Calculated properties

| compound | case | method | remark | result |
|---|---|---|---|---|
| hydroxylated (101) face of α-cristobalite SiO2 with 4.9 OH nm⁻² present as single silanols | band of the C-C stretch of CH3 bonded to C (mixed with the N-C stretch of CH2 bonded to C and N; rock of CH3 bonded to C; the lower in wavenumber of 2 such; one mode per cell) at the reacting site before the step O-Hf(NEtMe)(OH)2* + H2O → O-Hf(OH)3* + HNEtMe (earlier: Hf(NEtMe)4 binds at O-H and loses NEtMe as HNEtMe, then H2O replaces the grafted group's NEtMe with OH, releasing HNEtMe (twice)), slab model with a cell area of 1.6 nm² | rev-vdW-DF2 | - | mean internuclear distance r of the bonds taking part in the stretch 1.531 Å |
| amorphous InGaZnO4 surface with 6.9 OH groups per nm² | band of the Ga-O stretch of O bonded to Ga and Si (mixed with the Si-O stretch of O bonded to Ga and Si; 2 modes per cell) at the reacting site after the step O-H* + O-SiH2(NHtBu)* → (O)2SiH2* + tBuNH2 (earlier: SiH2(NHtBu)2 binds at O-H and loses NHtBu as tBuNH2), slab model with a cell area of 1.2 nm² | r²SCAN+rVV10 | one small patch, and a learned potential made the glass; the product may have lower forms | mean internuclear distance r of the bonds taking part in the stretch 1.801 Å; longitudinal interatomic force constant (Cartesian IFC) of the bond 17.3 eV/Å²; proportion of the band due to the named motion 60 % |
| pristine Mo(110) slab | band of the symmetric Mo-C stretch of CH3 bonded to three Mo (one mode per cell) at the reacting site before the step Me* + H* → CH4 (earlier: CH4 dissociates at a bond to H), slab model with a cell area of 1.1 nm² | r²SCAN+rVV10 | - | mean internuclear distance r of the bonds taking part in the stretch 2.349 Å; longitudinal interatomic force constant (Cartesian IFC) of the bond 3.6 eV/Å² |
| (0001) surface of β-Si3N4 bearing 6.0 NH2 and 6.0 NH per square nanometer | band of the N-H stretch of weakly hydrogen-bonded NH bonded to Ru and Si (one mode per cell) at the reacting site after the step N-H* + RuCp2 → N-Ru(C5H5)* + CpH, slab model with a cell area of 1.5 nm² | r²SCAN+rVV10 | the product may have lower forms | mean internuclear distance r of the bonds taking part in the stretch 1.011 Å; longitudinal interatomic force constant (Cartesian IFC) of the bond 41.8 eV/Å²; d(H···N) 2.36 Å |
| bare Ir(111) | band of the Ir-H stretch of IrH bonded to 9 Ir and Si (one mode per cell) at the reacting site before the step SiH2Cl* → SiH2* + Cl* (earlier: SiH2Cl2 dissociates at its bond to Cl), 1.0 nm² cell | r²SCAN+rVV10 | one H had left the Si atom beforehand, which the equation doesn't show | mean internuclear distance r of the bonds taking part in the stretch 1.599 Å; longitudinal interatomic force constant (Cartesian IFC) of the bond 15.2 eV/Å² |